Simulation summary

TiMo₂Sb (titanium molybdenum antimonide) (space group P4/nmm) by r2SCAN => atomic volume 18.8 Å³ per atom
YAl₂ intermetallic (space group I4₁/amd) by r2SCAN => atomic volume 22.6 Å³ per atom
Ru3IrSi4 (space group Im-3m) by r2SCAN => atomic volume 12.6 Å³ per atom
Mg₁₅ZnO₁₆ (magnesium zinc oxide) (space group F4̄3m) by r²SCAN0 => atomic volume 9.2 Å³ per atom
Ca11MoC24 (space group Pm) by r2SCAN => atomic volume 15.4 Å³ per atom
Ca2TaRu2 (space group I4/mmm) by r2SCAN => atomic volume 21.3 Å³ per atom
Cu₂CdSiTeS₃ (space group Cm) by HSE06 => atomic volume 21.4 Å³ per atom
KBaScMoO₆ (space group F4̄3m) by r2SCAN => atomic volume 13.2 Å³ per atom